| Crystal | Symmetry | Case | Theory | Remark | Result |
|---|---|---|---|---|---|
| a-HfO₂/a-SiO₂ stack | - | mean line of the regular O atoms inside the amorphous HfO2 in a stack | r2SCAN ΔSCF on HSE06 geometries | one small model of the interface | energy of the O 1s core level below the valence band maximum (VBM) of amorphous HfO₂, calibrated to a single measured line 528.27 eV |
| two-atom system of uncharged Sc and Ir in free space | - | lowest-energy spin-unrestricted solution found | scalar-relativistic r2SCAN | - | expectation value of S² at a separation of 0.7 Å 0.00; expectation value of S² at a separation of 0.8 Å 0.00; expectation value of S² at a separation of 0.9 Å 0.00; expectation value of S² at a separation of 1 Å 0.00; expectation value of S² at a separation of 1.1 Å 0.00; expectation value of S² at a separation of 1.2 Å 0.00 |
| bare anatase TiO2(101) | - | ordered monolayer of the alcohol C4H10O (R-OH → RO* + H*, R = butyl, H* on a surface anion), 2.58 molecules per nm², 1 per cell | optB88-vdW on rev-vdW-DF2 geometries | not checked against measurements; protons moved, so the layer isn't quite the equation's product | monolayer formation energy per molecule from the uncoated substrate and the vapor (negative values favorable) -1.45 eV |
| Si-Si bond cleavage in SiH₂(SiH₃)-SiH₃ (a cluster model of silicon) by HF₂⁻ in aqueous solution | - | microsolvated by 3 extra waters, 1 mol/L etchant, associative route | PBE0-D3(BJ)/SMD//B3LYP-D4 | this method missed its lab check; in ωB97M-V/SMD it lies below a neighboring minimum, so is no barrier from that side | third transition-state free energy at 25 °C for silicon–fluorine bond formation with hydrogen transfer, referenced to infinitely separated reactants 111.5 kJ mol⁻¹ |
| the reaction CH3NH* → CH3* + NH* on Si-terminated Mo3Si(110) | - | - | optB88-vdW//rev-vdW-DF2 | not checked against measurements | reaction energy E_rxn, non-interacting separate adsorbates -0.22 eV |
| c-Si | - | interstitial carbon adjacent to interstitial oxygen, charge-state-specific ground-state geometry | r2SCAN | - | relaxation volume in charge state +1 with the Fermi level at the valence band maximum 16.6 Å3; charge-state +1 relaxation volume, Fermi level pinned to the conduction band edge 13.8 Å3; minimum dE_f/dε over defect orientations for biaxial tensile strain in the (001) plane, q = +1, E_F at the VBM -214 meV/%; max. slope of formation energy vs. (001) biaxial tensile strain across orientational variants of the defect, q = +1, E_F = VBM 47 meV/%; strain derivative of the defect formation energy for uniaxial stress along [110] (tensile strain positive), charge state +1, E_F at the VBM, minimum over defect orientations -157 meV/%; maximum strain derivative of the defect formation energy over orientations, uniaxial tension along [110], charge state +1, Fermi level at the VBM 49 meV/% |
| amorphous indium-zinc oxide (1:2 In:Zn) | - | Zn atom (bonded to 4 O at 1.94 to 2.03 Å) (the lower in coupling of 2 such), undefected host, quenched structure no. 2 | r2SCAN | such values missed their lab check; a learned potential made the glass | ⁶⁷Zn C_Q -12.8 MHz; quadrupole asymmetry parameter η 0.64 |
| TiO₂ in the rutile structure with Sc on 2 of the Ti sites and 1 O site left vacant in 8 formula units | - | lowest arrangement found, (110) film clamped to the lattice of RuO2, space group Imm2, the ideal rutile cell's axes a ≤ b, single domain at 0 K and fixed strain | r2SCAN+rVV10 with PBEsol's Born charges and ε∞ | this method missed its lab check; for one orientation of the dopants; undoped rutile TiO2 comes out much too soft | average static permittivity ⟨ε_s⟩ 32.0; static k value in the film thickness direction 17.9; static dielectric constant along a 26.5; static dielectric constant along b 26.5; static dielectric constant along c 43.1 |
| HF dissociation step (HF* → F* + H*) on IrSi(011) with Si termination in the b < a < c setting | - | - | harmonic transition-state theory on RPBE//rev-vdW-DF2 | - | lg(k_fwd/s⁻¹) at 200 °C 9.2; lg(k_fwd/s⁻¹) at 300 °C 9.6; lg(k_fwd/s⁻¹) at 400 °C 9.9; log10 of the backward rate constant in site⁻¹ s⁻¹ at 300 °C and unit coverages -2.7; log10 of the reactive sticking probability at 300 °C -3.5 |
| bare Cu(111) | - | F atom (bonded to C; one of 4 alike) of intact adsorbed C2F4, coverage 1.14 per nm² | PBEsol ΔSCF on r2SCAN+rVV10 geometries | not checked against measurements | BE(F 1s) + Φ(adsorbate-free surface) − BE(F 1s, F bonded to C in C₂F₄ gas) -4.30 eV |
| wurtzite BeO | P6₃mc, hexagonal | ruthenium-on-beryllium substitution | DD-RSH-CAM | - | d_NN(Ru–O) at q = -3 2.01 Å; off-center displacement of Ru (charge state -3) 0.28 Å; d_NN(Ru–O) at q = -4 1.95 Å; off-center displacement of Ru (charge state -4) 0.56 Å |
| the reaction Ta(HI)(NH)I2* → Ta(NH)I2* + HI* on N-terminated ε-TaN(10-11) | - | - | harmonic transition-state theory on r2SCAN+rVV10//rev-vdW-DF2 | the same calculation in rev-vdW-DF2 missed its lab check on barriers; only an estimate, as no saddle converged | lg(k_fwd/s⁻¹) at 200 °C 11.4; lg(k_fwd/s⁻¹) at 300 °C 11.6; lg(k_fwd/s⁻¹) at 400 °C 11.7; log10 of the backward rate constant in site⁻¹ s⁻¹ at 300 °C and unit coverages 2.1 |
| clean (1̄11) face of ZrO₂ in the monoclinic phase | - | Cl atom (bonded to 2 Zr of the surface) of reacted SiMe3Cl (split into C3H9Si (on O) and Cl (on Zr)), areal coverage of 0.75 per square nanometer | r2SCAN on r2SCAN+rVV10 geometries | other products may be lower | Bader atomic charge q(Cl) in the electronic ground state -0.72 e; atoms-in-molecules (AIM) charge on Cl with the core vacancy present and its charge counted 0.01 e; extra electrons in the adsorbate's Bader volumes with the core hole relative to the ground state (overestimate of charge transfer) 0.24 |
| Al_i in amorphous La₂O₃ | - | total charge +3, sample mean over the set of cells | r2SCAN+rVV10 on r2SCAN geometries | not checked against measurements; a learned potential made the glass; may be too low, as a lower state was found; a lower path may be missing | migration barrier over 10 Å from the lowest-energy site 5.84 eV |
| HCl adsorbed on Si-terminated ZrSi2(021) (axes c < a < b) | - | - | optB88-vdW//rev-vdW-DF2 | the same calculation in rev-vdW-DF2 missed its lab check; some starts fell apart, so it may be short-lived | adsorbate binding energy (negative = attractive) -0.25 eV |
| gaseous Te(OH)(OEt)⁻ | - | doublet, anion of: ethoxo(hydroxo)tellurium | ωB97X-D3(BJ) | - | Te Hirshfeld charge -0.11 e; sum of Hirshfeld atomic charges over the OH ligand -0.39 e; Hirshfeld charge on the ethoxy ligand -0.51 e; spin population (Hirshfeld) of the tellurium atom 0.76; spin population (Hirshfeld) of the hydroxido ligand 0.11; ethoxy group spin population (Hirshfeld) 0.13 |
| gaseous LuBr | - | name: lutetium monobromide | ωB97M-V//ωB97X-D3(BJ) | - | ΔE_relax (cation, neutral geometry → cation geometry) -0.05 eV |
| amorphous Si3N4 with 4.3 NH2 and 4.3 NH per nm², carrying the product of Mo(C6H6)2 → Mo(C6H6)* + C6H6 | - | reaction Mo(C6H6)* + H2 → Mo(H2)* + C6H6 (with the co-reactant's H-H bond parted), 1.16 nm² cell | rev-vdW-DF2//r2SCAN+rVV10 | not checked against measurements; a higher saddle may lie on the way; a lower path may exist; a structure isn't fully relaxed; includes a rearrangement of the surface; its edge-sharing tetrahedra may be unusually reactive; its electronic state is in doubt; one patch of a glass that a learned potential made; the adsorbed molecule has a nearly broken bond; the precursor's own reaction is doubtful; the products lie above the transition state; the saddle may be that of another motion; the slab has a lower form | ΔE‡ (from the adsorbed state) 1.99 eV |
| reaction of [Al(H₂O)₆]³⁺ with C₅H₈NO₂⁻ in water to give [Al(C₅H₉NO₂)(OH)(H₂O)₄]²⁺ and H₂O | - | ligand, in any protonation state: L-prolinate | r2SCAN-D4/SMD//B3LYP-D4 with 12 explicit outer waters | the same calculation in ωB97M-V/SMD missed its lab check; the method's mean absolute error on like measurements is 1.9 log units | log10 of the stability constant at 25 °C 7.4 |
| a free-standing (011) film of 8 cation layers cut from polar orthorhombic (Pca21) Hf0.5Zr0.5O2 | - | polar axis c, Hf and Zr in alternate planes, with 2 × (OH⁻ added on the positive face and H⁺ added on the negative face) per 37 Å² cell | one-shot HSE06 on r2SCAN+rVV10 orbitals and geometries | not checked against measurements | relative energy of the parent bulk polymorph, referenced to bulk monoclinic P21/c 66.1 meV per cation |
| two-atom system of uncharged I and Hg in free space | - | lowest-lying state found, central collision (b = 0), energy in the centre-of-mass frame | scalar-relativistic ωB97M-V | not checked against measurements | distance of closest approach r_0 at E = 1 eV 2.220 Å; distance of closest approach r_0 at E = 3 eV 2.070 Å; distance of closest approach r_0 at E = 10 eV 1.837 Å; distance of closest approach r_0 at E = 30 eV 1.583 Å; distance of closest approach r_0 at E = 100 eV 1.294 Å; distance of closest approach r_0 at E = 300 eV 1.043 Å |
| In₂O₃ (amorphous) | - | O atom (bonded to 3 In; 3.03 Å from the defect) at interstitial H (charge +1; as a hydroxyl; nearest metals In at 2.6 Å, In at 2.6 Å, In at 2.9 Å, In at 3.0 Å and In at 3.2 Å) | HSE06 on r2SCAN geometries | such values missed their lab check; a learned potential made the glass | ¹⁷O C_Q 3.95 MHz |
| amorphous In-Ga-Zn-O (In:Ga:Zn = 1:2:1) | - | O atom (bonded to 1 In and 2 Zn; to 1 In, 1 Ga and 2 Zn without the defect; 2.49 Å from the defect) at an O vacancy holding two H (charge +2; as one H on metal and a hydroxyl; the missing O was bonded to 2 In, 1 Ga and 1 Zn; nearest metals Zn at 2.0 Å, Ga at 2.1 Å, In at 2.5 Å, In at 2.9 Å and Ga at 3.2 Å) | r2SCAN | such values missed their lab check; a learned potential made the glass | ¹⁷O C_Q 4.96 MHz; quadrupole asymmetry parameter η 0.66 |
| Al(N(CH₃)₃)* → Al* + N(CH₃)₃* on Al-terminated Al₃Ti(110) | - | - | harmonic transition-state theory on RPBE//rev-vdW-DF2 | - | lg(k_fwd/s⁻¹) at 200 °C 9.9; lg(k_fwd/s⁻¹) at 300 °C 10.6; lg(k_fwd/s⁻¹) at 400 °C 11.0; log10 of the backward rate constant in site⁻¹ s⁻¹ at 300 °C and unit coverages 10.4 |
| Al on the Sc site at the coincidence interface between Al₃Sc(111) and Ta-terminated TaN(0001) in the WC structure | - | one antisite atom per 0.87 nm², 1:4 coincidence of surface cells, 0° rotation, TaN strained by -1.6% and -1.6% | r2SCAN | not checked against measurements; an idealized interface, with no sites tried inside the TaN | solute segregation energy to the energetically preferred site from a substitutional site in bulk Al₃Sc (negative if bound) -0.94 eV |
| (101) face of alpha-cristobalite SiO₂ carrying 4.9 hydroxyls per square nanometre as single silanols | - | N atom (in C9H16HfN2; bonded to 2 C and Hf; accepting an H bond from O) of the adsorbed product of the step O-Hf(C5H5)(NMe2)2* + H → O-Hf(C5H5)(NMe2)(NMeCH2)* + H2 (earlier: HfCp(NMe2)3 binds at O-H and loses NMe2 as HNMe2), areal coverage of 0.61 per square nanometer | r2SCAN ΔSCF on r2SCAN+rVV10 geometries | its lab check passed, but had no case like this; the product may have lower forms | BE(N 1s) relative to E_vac of the surface prior to adsorption (single-line experimental calibration) 403.51 eV |
| gas-phase reaction NCCHO → NCCO + H | - | - | ωB97M(2)//PBE0-D3(BJ) | not checked against measurements | enthalpy change for the reaction at 298 K 380.2 kJ mol⁻¹ |
| CH₃C(C)(CH₃)NH₂* → CH₃C(C)CH₃* + NH₂* on Rh(111) | - | - | optB88-vdW//rev-vdW-DF2 | the same calculation in rev-vdW-DF2 missed its lab check | reaction barrier measured from the adsorbed reactant 0.97 eV |
| ZrNi₂Al₅ | I4/mmm, tetragonal | single-crystalline, specularity parameter p = 0, average over crystal orientations | PBEsol + a Boltzmann size-effect model | not checked against measurements; its bulk resistivity comes from a calculation that missed its lab check | resistivity of a 5 nm wide square wire at 295 K 60.0 uOhm cm; resistivity of a 10 nm wide square wire at 295 K 38.0 uOhm cm; resistivity of a 20 nm wide square wire at 295 K 26.8 uOhm cm; resistivity of a 50 nm wide square wire at 295 K 20.1 uOhm cm |
| gas-phase dissociative electron attachment e⁻ + TiCpH2 → TiCpH + H⁻ | - | - | CCSD(T)//ωB97X-D3(BJ) | not checked against measurements | thermochemical onset at 0 K 1.81 eV |
| aqueous cleavage of the Si-N bond of Si(NH2)3-NH2 (a cluster model of silicon nitride) by acetic acid | - | microsolvated by 3 extra waters, 1 mol/L etchant, associative route | ωB97M-V/SMD//B3LYP-D4 | this method missed its lab check | ΔG_RC relative to isolated reactants (T = 25 °C) 5.6 kJ mol⁻¹; Gibbs energy of activation Δ‡G for TS1 measured from the isolated reactants (formation of the Si-O bond, 25 °C) 22.7 kJ mol⁻¹; Gibbs free energy of the intermediate (adduct) relative to the separated reactants at 25 °C -11.8 kJ mol⁻¹; Gibbs free energy change ΔG on going from the separated reactants to the second TS (Si–N scission) at 25 °C 4.8 kJ mol⁻¹; free energy of the product complex with respect to the isolated reactants at 25 °C -60.9 kJ mol⁻¹ |
| surface step SiI₂OC(CH₃)(CHC(CH₃)(O))* → SiIOC(CH₃)(CHC(CH₃)(O))* + I* on the Co/Si-terminated CoSi(100) surface | - | - | harmonic transition-state theory on RPBE//rev-vdW-DF2 | close to its periodic image, so may depend on the cell's size; only an estimate, as no saddle converged | log10 of the backward rate constant in site⁻¹ s⁻¹ at 300 °C and unit coverages 10.4 |